Within r²SCAN, the H-Mg pair (H(i)–Mg(B)) in h-boron nitride (at the measured lattice, charge 0, atom: N with 2 B at 1.39 to 1.40 Å and 1 Mg at 1.91 Å, 1.6 Å from the defect) is found to have a Bader charge of N (ground state) of -2.20 e and a change in the Bader charge of N (from the perfect crystal) of 0.02 e.
the dissociation of adsorbed Al(C2H5)3 into adsorbed Al(C2H5)2 and C2H5 on Al-terminated RuAl(100) with 11.2 preadsorbed F atoms per nm² (surface cell area 1.07 nm²) was studied in RPBE//rev-vdW-DF2 (remark: the layer rearranges into a higher form than its reference, and a lower one may exist; it binds differently on the clean surface), where its energy of the transition state less that on the clean surface, both relative to the gas equals -0.51 eV.
a shorted metal-ferroelectric-metal structure of Pca2_1 ZrO2(001) with Zr-terminated ZrN(111) as top and bottom electrodes (8 cation layers, rock-salt ZrN strained to match the film, abrupt interfaces, single domain, polarization referenced to cubic fluorite) was studied in TASK on r2SCAN+rVV10 geometries (remark: not checked against measurements; the electrode is strained by up to 6.2%; a band edge is near the Fermi level in r2SCAN+rVV10, so carriers may spill into the film), where its out-of-plane electric field in the film (negative if it opposes the polarization) equals -4.8 MV/cm.
iron cluster (n = 3) on a bare TiC(100) substrate (most stable isomer lying flat on the surface) was studied in r2SCAN+rVV10, where its shortest Fe-Fe distance within the cluster equals 2.25 Å, its shortest distance to a surface C atom equals 1.86 Å, its net Bader charge on the cluster equals 0.72 e, its net Hirshfeld spin moment on the cluster equals 9.2 μB and its adhesion energy against the free cluster frozen in this shape (positive if bound) equals 6.71 eV.
sphalerite-type GaN with Be and Ti occupying 16.7% and 16.7% of the cation sublattice, respectively (stress-free, Ga32Be8Ti8N48 SQS supercell, one configuration) was studied in HSE06 on r2SCAN+rVV10 geometries (remark: not checked against measurements), where its energy relative to the wurtzite phase equals 10.5 meV per formula unit.
Within r²SCAN, fluorine trapped by the nitrogen vacancy in tantalum nitride Ta4N5 in #87 (most favorable of the nonequivalent N sites, F surrounded by 4 Ta and 12 N atoms) is found to have a shortest F-Ta distance of 2.41 Å, a shortest F-N distance of 2.99 Å and a distance of F from the nearest ideal N site (a vacated one) of 0.00 Å.
The O-Ge pair (O(N)–Ge(Al)) in w-aluminum nitride (net charge +1, electron spin 1/2, roughly Cs local symmetry) was studied in HSE (remark: this charge is never the stable one), where its net spin on all the Al atoms equals 0.07 electrons, its net spin on all the Ge atoms equals 0.44 electrons, its net spin on all the N atoms equals 0.33 electrons and its net spin on all the O atoms equals 0.17 electrons.
S diffusion along the coincidence interface of Ir(111) with bcc Ta(110) (matched at 6:5 surface cells, rotated by 19.5°, Ta strained by 0.8% and -1.3%) was studied in r²SCAN (remark: this method missed its lab check; an idealized interface; metastable, as the host can rebuild around the defect; the defect probably lies lower away from the interface), where its energy of the S interstitial or interstitialcy above the most stable state of S there equals 0.00 eV.
Within r²SCAN, an In atom (with a share of the trapped electrons; neighbours O at 2.15, 2.17 and 2.26 Å; nearest metal Zn at 2.52 Å; 2.68 Å from the defect) at interstitial H (charge -1; as a hydroxyl; nearest metals In at 2.4 Å, In at 2.7 Å, In at 2.7 Å, In at 3.0 Å and Ga at 3.2 Å) in amorphous In-Ga-Zn-O (In:Ga:Zn = 3:1:1) (remark: a learned potential made the glass; the structure isn't a minimum in HSE06; it may ionize in a larger cell; metals trap two of the electrons, and in HSE06 such forms are almost never as stable as charge +1) is found to have a gain of s electrons in the atom's sphere (relative to the same atom without the defect) of 0.21.
Within RPBE on rescaled r2SCAN geometries, a pair of substitutional nickel (replacing copper) and interstitial boron atoms in copper in #225 (separated by 4.03 Å, 1 host atom adjacent to both, 6 Cu around B, 108-site supercell) (remark: not checked against measurements; the lone B has another site of nearly the same energy; may not be converged with the k-mesh) is found to have a binding energy (positive if they attract) of 0.000 eV.
The Na-Al pair (Na(i)–Al(Si)) in alpha-quartz silica in #154 (charge -1, spin 1/2, about C1 symmetry, nucleus: Na with 6 O at 2.19 to 2.43 Å, part of the defect, 2.7 Å from the atom with the most spin) was studied in DD-PBE0 on HSE06 geometries (remark: this charge is never the stable one; the isotropic part lacks core polarization), where its isotropic ²³Na hyperfine coupling a equals 6.37 MHz and its axial ²³Na hyperfine coupling b (A∥ = a + 2b) equals 0.46 MHz.
Within r²SCAN, Pt at the Σ17 (530)/[001] STGB of body-centered cubic Mo (most stable solute configuration, Γ = 1/0.87 atoms/nm²) is found to have a shortest Pt-Mo distance from the solute of 2.54 Å, a Bader charge of the Pt solute of -1.40 e and a Voronoi volume of the Pt solute of 16.4 Å³.
Mg diffusion by exchange with a vacancy in tantalum aluminum carbide Ta2AlC in #194 (on the Al sublattice, in a pair with one Al vacancy) was studied in PBEsol on r2SCAN geometries (remark: not checked against measurements), where its solute-vacancy binding energy (positive if they attract) equals -0.05 eV.
polar orthorhombic (space group No. 29) HfO2 with Sr on 3.12% of cation sites, compensating V_O on 1.56% and uncompensated V_O on 3.12% of O sites (fully relaxed (zero stress), one Hf31SrO61 SQS realization, single ferroelectric domain, Voigt axes 1 ∥ long lattice vector and 3 ∥ P counted from fluorite) was studied in r²SCAN (remark: not checked against measurements), where its elastic constant C44 equals 89 GPa, its elastic constant C55 equals 81 GPa and its elastic constant C66 equals 118 GPa.
the reaction AlCl3* → AlCl2* + Cl* on Al-terminated γ-TiAl(110) precovered with 3.7 CH3CH(CH3)O per nm² (surface cell area 1.37 nm²) was studied in harmonic transition-state theory on r2SCAN+rVV10//rev-vdW-DF2 (remark: the same calculation in rev-vdW-DF2 missed its lab check on clean surfaces' barriers; the layer rearranges into a higher form than its reference, and a lower one may exist; the search may have missed a lower arrangement of the layer; any barrier to entering the layer is left out; no saddle, as the path falls straight to the products; the slab's lower magnetic state isn't used; may be too fast, as any rise to the separated fragments isn't counted), where its log10 of the reaction probability per collision from the gas (300 °C, if the layer doesn't block it) equals 0.0.
Within HSE06 ΔSCF on r2SCAN geometries, Cd on Ga's site next to interstitial Be in wurtzite GaN in P63mc (charge +1, atom: Be with 3 N at 1.60 to 1.67 Å and 5 Ga at 2.22 to 2.55 Å, part of the defect) (remark: such values missed their lab check, which had only other elements) is found to have a core-level Be 1s binding-energy shift (relative to Be on Ga's site at charge -1) of 2.04 eV.
Within HSE, Mn at the Nb position (Mn(Nb)) in ferroelectric lithium niobate (remark: a charge may not be stable; a further charge may be stable; this method missed its lab check) is found to have a lowest stable charge of -3 e.
Within rev-vdW-DF2, the band of the C-C stretch of CH bonded to two C and Hf (mixed with the bend of CH bonded to two C and Hf; C-C stretch of CH3 bonded to C; the highest in wavenumber of 3 such; 2 modes per cell) at the reacting site after the step Si-H* + Hf(MeCp)2Me(OMe) → Si-Hf(MeCp)2(OMe)* + CH4 on Si(100)-(2×1), with one H on each dimer atom (1.2 nm² cell) (remark: the product may have lower forms) is found to have a harmonic wavenumber (intensity-weighted mean) of 1488 cm-1.
Ru at the Ti position (Ru(Ti)) in tetragonal strontium titanate (charge +1, spin 3/2, about C1 symmetry, nucleus: Ru with 6 O at 1.90 to 1.96 Å, part of the defect and with the most spin) was studied in DD-PBE0 on HSE06 geometries (remark: some of the distortion may be the host's own), where its net spin on the atom (in its Voronoi cell) equals 1.959 electrons.
A foreign Mn atom on the (111) crystal face of rhodium in #225 (referenced to manganese replacing a surface-layer rhodium atom in the middle of the terrace, one solute per 8.0 Å of step, on unreconstructed vicinal (332) with terraces of width 12.3 Å and close-packed B steps exposing triangular microfacets) was studied in RPBE on rescaled PBEsol geometries (remark: not checked against measurements), where its site energy (in place of a step-edge Rh atom) equals -0.14 eV, its site energy (in place of a top-layer Rh atom at the step's foot) equals 0.08 eV, its site energy (attached to the step as an adatom, with the extra Rh atom at the bulk's energy) equals 0.18 eV and its site energy (as an adatom on the terrace, with the extra Rh atom at the bulk's energy) equals 0.81 eV.
outward diffusion of B at the Si-terminated NiSi2(111) surface (2.0 B atoms/nm², from its most stable site up to 2.58 Å deep to that on the surface) was studied in BEEF-vdW + harmonic transition-state theory on rescaled rev-vdW-DF2 geometries and vibrations (remark: not checked against measurements; a host atom moved far off its site; metastable, as a structure with a displaced host atom lies lower; a lower route may have been missed; a lower minimum on the inner side makes the barrier from there higher; rough, as the saddle is mainly a motion of other atoms; the saddle leads to a state with a displaced host atom), where its log10 of the rate constant in s⁻¹ (200 °C) equals 9.8, its log10 of the rate constant in s⁻¹ (300 °C) equals 10.4 and its log10 of the rate constant in s⁻¹ (400 °C) equals 10.8.
Within PBE0-D3(BJ)//ωB97X-D3(BJ), the reactant complex of the gas-phase ligand exchange SiF3CH3 + Al(CH3)3 → SiF2(CH3)2 + Al(CH3)2F (singlet) (remark: not checked against measurements) is found to have an enthalpy at 298 K relative to the separated reactants of -25.7 kJ/mol.
An O atom (bonded to 1 In and 2 Ga; 2.88 Å from the defect) at an O vacancy holding one H (charge +1; as H on metal; the missing O was bonded to 3 In and 1 Ga; nearest metals Ga at 1.8 Å, In at 2.2 Å, In at 2.3 Å, In at 2.8 Å and Ga at 3.4 Å) in amorphous oxide of In and Ga in the atomic ratio 3:1 was studied in r²SCAN (remark: such values missed their lab check; a learned potential made the glass), where its quadrupole coupling C_Q of ¹⁷O equals 4.88 MHz and its field-gradient asymmetry η equals 0.73.
N interstitial at the 30° Shockley partial dislocation in carbon in #227 (Burgers vector 1/6⟨112⟩, line along ⟨110⟩, glide plane (111), core structure: glide set, with its core atoms paired along the line, one defect per 10.1 Å of line) was studied in HSE06 on r2SCAN geometries (remark: not checked against measurements), where its most stable charge state (at the core, Fermi level at mid-gap) equals 0.00 e, its most stable charge state (in the bulk, Fermi level at mid-gap) equals 0.00 e, its transition level above the bulk valence band (+1/0, at the core) equals 1.20 eV, its transition level above the bulk valence band (0/-1, at the core) equals 3.14 eV, its transition level above the bulk valence band (+1/0, in the bulk) equals 0.69 eV and its transition level above the bulk valence band (0/-1, in the bulk) equals 4.01 eV.
The Y-F pair (Y(Hf)–F(O)) in HZO in #7 (ferroelectric orthorhombic phase with alternating (001) planes of Hf and Zr, q = 0, at the O site neighboring 2 Hf at 2.04–2.13 Å and 1 Zr at 2.17 Å) was studied in r²SCAN, where its Bader charge of Hf (one atom 3.0 Å from the defect's centre) equals 2.66 e, its Bader charge of O (mean over 2 atoms 3.1 Å from the defect's centre) equals -1.33 e, its Bader charge of O (mean over 2 atoms 3.3 Å from the defect's centre) equals -1.35 e, its Bader charge of O (one atom 3.4 Å from the defect's centre) equals -1.32 e, its Bader charge of O (one atom 3.5 Å from the defect's centre) equals -1.34 e and its Bader charge of O (one atom 4.8 Å from the defect's centre) equals -1.34 e.
Within HSE, La on Hf's site next to Si on Hf's site in HfSiO4 in I41/amd (charge -2, spin 1/2, about C1 symmetry, nucleus: Hf with 8 O at 2.00 to 2.36 Å, 3.94 Å from the atom with the most spin) (remark: the isotropic part lacks core polarization) is found to have an isotropic ¹⁷⁷Hf hyperfine coupling a of -1.53 MHz and an axial ¹⁷⁷Hf hyperfine coupling b (A∥ = a + 2b) of -0.08 MHz.
Within binary-encounter-Bethe (BEB) theory on G0W0 levels//ωB97X-D3(BJ), gaseous AsCl (name: arsenic monochloride) (remark: not checked against measurements) is found to have a total electron-impact ionization cross section at 10 eV of 0.171 Å², a total electron-impact ionization cross section at 12 eV of 0.625 Å², a total electron-impact ionization cross section at 15 eV of 1.84 Å², a total electron-impact ionization cross section at 20 eV of 3.75 Å², a total electron-impact ionization cross section at 30 eV of 6.11 Å² and a total electron-impact ionization cross section at 50 eV of 7.59 Å².
an O vacancy near the interface of SiO2 on Si3N4 (model 2) (d = 3.2 Å from interface 1 into a-SiO2, local coordination 2 × Si) was studied in HSE (remark: one site in one model; this method missed its lab check), where its vertical level above valence band of amorphous Si3N4 (charge 0 to -1) equals 5.02 eV, its relaxation energy after the vertical transition (charge 0 to -1) equals 1.00 eV, its vertical level above valence band of amorphous Si3N4 (charge -1 to 0) equals 2.41 eV, its relaxation energy after the vertical transition (charge -1 to 0) equals 1.62 eV and its mass-weighted displacement ΔQ between the charge states (0/-1) equals 4.0 amu^½ Å.
Within transition-state theory with Eckart tunneling on ωB97M-V//ωB97X-D3(BJ), the gas-phase reaction Sn(CH3)2Cl2 + HCl → Sn(CH3)Cl3 + CH4 (remark: this method missed its lab check on rates) is found to have a log10 of the reaction probability per collision (100 °C, high-pressure limit) of -20.5, a log10 of the reaction probability per collision (200 °C, high-pressure limit) of -17.1, a log10 of the reaction probability per collision (300 °C, high-pressure limit) of -14.8 and a log10 of the reaction probability per collision (400 °C, high-pressure limit) of -13.2.
Within vdW-DF2, O2 on F-terminated TiN(111), with a full F layer occupying the next N layer's sites (1.08 intact molecules per nm²) (remark: not checked against measurements; an idealized termination; a bond of the surface opens) is found to have an adsorption energy (negative if bound) of -2.13 eV.
Within TASK on r2SCAN+rVV10 geometries, 2H-WS2:Se (P63/mmc, [Se] = 7.7×10²⁰ cm⁻³, 2.08% of S sites) (layered bulk, neutral dopants in a periodic supercell, undoped r2SCAN+rVV10 lattice parameters, without SOC) (remark: not checked against measurements) is found to have a shift of the valence band edge on doping (aligned at the host's cores) of -0.001 eV, a spectral weight kept by the valence band edge of 100 %, a share of the valence band edge on Se of 0.5 %, a shift of the conduction band edge on doping (aligned at the host's cores) of -0.011 eV, a spectral weight kept by the conduction band edge of 99 % and a share of the conduction band edge on Se of 1.3 %.
An O atom (bonded to 2 In and 1 Ga; 2.96 Å from the defect) at interstitial H (charge -1; as a hydroxyl; nearest metals Zn at 2.4 Å, In at 2.5 Å, Zn at 2.7 Å, In at 2.8 Å and In at 3.0 Å) in amorphous In-Ga-Zn-O (In:Ga:Zn = 4:1:1) was studied in LAK on r2SCAN geometries (remark: such values missed their lab check; a learned potential made the glass; it may ionize in a larger cell; metals trap two of the electrons, and in HSE06 such forms are almost never as stable as charge +1), where its quadrupole coupling C_Q of ¹⁷O equals 4.62 MHz.